Computed values

PBE0-D3(BJ) run on gaseous VI3 finished: min. d(V-I) (central atom–ligand) = 2.501 angstrom, longest V–I coordination distance at the V center = 2.513 angstrom, IAO partial charge of the central V atom = 0.96 e, q(V) of the central atom from Bader analysis = 1.39 e